Calculated properties

Within PBEsol on HSE06 geometries, the H-Na pair (H_i–Na_Mg) in MgO (charge -1, spin 1/2, about C3v symmetry, nucleus: Mg with 6 O at 2.05 to 2.14 Å, 3.45 Å from the atom with the most spin, mean of 6 alike) (remark: this charge is never the stable one; the isotropic part lacks core polarization) is found to have a ²⁵Mg isotropic hyperfine coupling constant of -0.78 MHz and a b(²⁵Mg) = (A∥ − a)/2 of -0.13 MHz.
Within DFT-HSE06, O-site N with added F close to the a-SiO2/a-InGaZnO4 interface (d_int = 3.0 Å (in a-InGaZnO4, from interface #1)) (remark: one site in one model; not checked against measurements) is found to have an E_bind (> 0 if bound) relative to interstitial F 5.1 Å into amorphous InGaZnO4, E_F at CBM (a-InGaZnO4) of -0.25 eV.
Within transition-state theory on r2SCAN on r2SCAN+rVV10 geometries, one triplet O2 molecule in CaMgSi2O6 glass (remark: not checked against measurements; a learned potential made the glass; the search can miss sites where the gas takes an electron or reacts; uncertain by an order of magnitude or more; a real film may be far more permeable; in some cells a lower path may be missing, or what the saddle joins is unconfirmed, or one of the path's saddles is unconfirmed, so the barrier may be too low, or the top is approximate, as no saddle converged) is found to have a common logarithm of the infinite-dilution permeability in mol m⁻¹ s⁻¹ Pa⁻¹ at T = 25 °C (median of 5 supercells) of -46.5, a common logarithm of the infinite-dilution permeability in mol m⁻¹ s⁻¹ Pa⁻¹ at T = 200 °C (median of 5 supercells) of -35.0, a common logarithm of the infinite-dilution permeability in mol m⁻¹ s⁻¹ Pa⁻¹ at T = 400 °C (median of 5 supercells) of -29.0 and a common logarithm of the infinite-dilution permeability in mol m⁻¹ s⁻¹ Pa⁻¹ at T = 900 °C (median of 5 supercells) of -23.0.
Within CCSD(T)//ωB97X-D3(BJ), the gas-phase abstraction Al(CH3CH(CH3)O)(CH3)2 + H -> Al(CH3CH(CH2)O)(CH3)2 + H2 is found to have a H(products) − H(reactants) at 298 K of -4.9 kJ mol⁻¹.
An O atom (bonded to 1 In, 2 Ga and 1 Zn; 3.21 Å from the defect) at interstitial H (charge -1; as a hydroxyl; nearest metals Ga at 2.4 Å, Zn at 2.6 Å, In at 3.0 Å, Ga at 3.1 Å and Ga at 3.5 Å) in a-InGaZnO (In:Ga:Zn = 1:2:1) was studied in LAK on r2SCAN geometries (remark: such values missed their lab check; a learned potential made the glass; it may ionize in a larger cell; metals trap two of the electrons, and in HSE06 such forms are almost never as stable as charge +1), where its oxygen-17 quadrupolar coupling C_Q equals 4.35 MHz.
Within transition-state theory on rev-vdW-DF2//r2SCAN+rVV10, the etch step (*O)ZrF3 + HF(g) → *OH + ZrF4(g) (HF breaking the last Zr-O back bond; once the site has reacted with 2 HF; Zr in place of the reacting Si atom; the site also has a dative bond to *OH) on α-cristobalite SiO2(101) with 4.9 single silanols per nm² (1.63 nm² cell) (remark: r2SCAN+rVV10 missed its lab check on barriers; the products lie above the transition state; the saddle may be that of another motion) is found to have a log₁₀[r(1 Torr, 25 °C)/s⁻¹] for reaction from the gas phase (r per free site) of -1.7, a log₁₀[r(1 Torr, 250 °C)/s⁻¹] for reaction from the gas phase (r per free site) of -0.2, a log₁₀[r(1 Torr, 600 °C)/s⁻¹] for reaction from the gas phase (r per free site) of 0.7, a decadic logarithm of the barrier-crossing rate constant in s⁻¹ from the adsorbed state at 25 °C of -0.3, a decadic logarithm of the barrier-crossing rate constant in s⁻¹ from the adsorbed state at 250 °C of 4.9 and a decadic logarithm of the barrier-crossing rate constant in s⁻¹ from the adsorbed state at 600 °C of 7.6.
m-phase HfO2 (P21/c) containing scandium at 12.5% and molybdenum at 6.25% of all cations (stress-free, Hf26Sc4Mo2O64 SQS supercell, one configuration) was studied in DFT-HSE06 (remark: not checked against measurements), where its shortest axis of the pseudocubic unit cell equals 5.108 Å, its intermediate edge length of the pseudocubic cell equals 5.156 Å and its longest cell edge in the pseudocubic setting equals 5.291 Å.
Within HSE06 ΔSCF on r2SCAN geometries, a Zn atom (with a share of the trapped electrons; neighbours O at 1.97, 2.03 and 2.09 Å; nearest metal Ga at 2.43 Å; 1.87 Å from the defect) at an O vacancy with one H 2.8 Å away (charge -1; as H on metal; the missing O was bonded to 2 Ga and 1 Zn; the metals nearest to the vacant site are Ga at 1.5 Å, Zn at 1.9 Å, Ga at 2.1 Å, Zn at 3.3 Å and Ga at 3.4 Å) in a-Ga-Zn-O (cation ratio Ga:Zn = 1:1) (remark: not checked against measurements; a learned potential made the glass; metals trap two of the electrons; without the cell's charged background, about 0.2 eV higher per unit of positive charge) is found to have a zinc 2p core-level binding energy minus its mean value in the film without defects of -0.15 eV.
a single Sb atom adsorbed on the pristine β-Mo2N(001) surface was studied in rev-vdW-DF2, where its closest N separation at the diffusion saddle point (lowest-barrier hop) equals 2.53 Å, its vertical distance above the clean surface's outermost atom at the saddle of the minimum-barrier hop equals 1.99 Å, its Bader charge at the saddle point for the most favorable hop equals -0.11 e and its abs(μ_spin) on the adatom (Hirshfeld, easiest-hop saddle) equals 0.00 μ_B.
Within RPBE//rev-vdW-DF2, the splitting of surface-bound CH3CH2I into surface-bound CH2CH2I and H on the molybdenum (110) surface already carrying 2.3 cyclopentadienyl ligands per square nanometer (surface cell area 1.75 nm²) (remark: not checked against measurements; an adsorbed state may be short-lived) is found to have an energy of reaction with all species adsorbed separately of 0.27 eV.
HCOOH(ads) → CHOH(ads) + O(ads) on chd-precovered (1.3 nm⁻²) Ru(0001) (1.59 nm² cell, chd: 1,3-cyclohexadiene) was studied in r2SCAN+rVV10//rev-vdW-DF2 (remark: not checked against measurements; an adsorbed state may be short-lived; the search may have missed a lower arrangement of the layer), where its energy of reaction with all species adsorbed separately equals -0.80 eV.
Within DFT-r2SCAN, the Si-C pair (Si_B–C_N) in cubic BN (defect charge of 0) is found to have a mean QTAIM charge q(B) of 3 atoms 2.0 Å from the centre of the defect of 2.12 e, a mean QTAIM charge q(N) of 3 atoms 2.1 Å from the centre of the defect of -2.26 e, a mean QTAIM charge q(N) of 5 atoms 2.7 Å from the centre of the defect of -2.19 e, a mean QTAIM charge q(N) of 3 atoms 3.2 Å from the centre of the defect of -2.20 e and a mean QTAIM charge q(B) of 2 atoms 3.3 Å from the centre of the defect of 2.20 e.
Within r2SCAN+rVV10, the reaction Sn-O + H2O → Sn-OH + H-O of one molecule with one Sn-O bond in amorphous SnO2 (at the bond with the lowest transition state found) (remark: barely checked against measurements; a learned potential made the glass; probably about 0.2 eV too low, to judge by coupled cluster on molecules; the search is unsure in glasses with a metal; the molecule may have easier ways to react; the attacked bond doesn't fully break) is found to have an energy barrier relative to the most stable pre-reaction complex at the bond of 0.03 eV.
Within r2SCAN on HSE06 geometries, the Sr-N pair (Sr_Hf–N_O) in m-HfO2 (charge +2, spin 1/2, on the O site with 3 Hf at a mean 2.08 Å, about C1 symmetry, nucleus: O with 1 N at 1.38 Å and 3 Hf at 2.24 to 2.37 Å, 1.38 Å from the atom with the most spin) is found to have a C_Q(¹⁷O) of -11.7 MHz and a spin density integrated over the atom's Voronoi cell of 0.108 electrons.
Within rev-vdW-DF2, the elementary step HCHO* → CH2* + O* on EtCp-covered Ir(111) (1.9 EtCp nm⁻²) (surface cell area 1.61 nm²) (remark: this method missed its lab check on clean surfaces' barriers; the clean surface's cell may differ in width) is found to have a transition-state destabilization relative to the clean surface, both energies referenced to the gas (positive = less stable) of 0.06 eV.
Within rev-vdW-DF2, HfF2* → HfF* + F* on Si-terminated HfSi(210) (b < c < a) (remark: this method puts whole depositions too far uphill) is found to have an energy of reaction with all species adsorbed separately of 0.95 eV.